Computed values

When an O atom (bonded to 2 Si at 1.62 to 1.64 Å with an angle of 132°; 5.3 Å from the defect's centre; 1.6 Å into the amorphous SiO2 from the interface) at a regular Si-Si bond with added F (charge 0; spin moment 1 μB; 0.5 Å into the Si from the interface) in a stack of SiO2 on (001) silicon (model 3) is calculated with HSE06 (remark: one small model of the interface; the passivant doesn't stay bonded at the defect; the named bond stays whole, and another breaks), the ground-state intrinsic atomic orbital (IAO) charge on the oxygen atom is -0.90 e. We ran HSE06 on an O atom (bonded to 2 Hf at 1.91 to 1.99 Å with an angle of 158°; 2.6 Å from the defect's centre; 0.6 Å into the monoclinic HfO2 from the interface) at an O vacancy with added 2 H (charge -2; 1.2 Å into the monoclinic HfO2 from the interface) in a stack of HfO2 (monoclinic, (001) orientation) on SiO2 (amorphous) (remark: one small model of the interface) and found that its ground-state intrinsic atomic orbital (IAO) charge on the oxygen atom is -0.70 e.